First-principles data

* barium zinc oxide BaZnO₂ in #152, carriers: electrons: PBEsol, with HSE06's band energies acoustic-mode share of the resistance to electron transport, to the nearest 5 percent 5 %, DOS effective mass m*d of electrons with HSE06 band energies 0.39 m_e
* In2 S2 Se2 Zn1 in #5: optB86b-vdW formation energy from the elements -0.61 eV per atom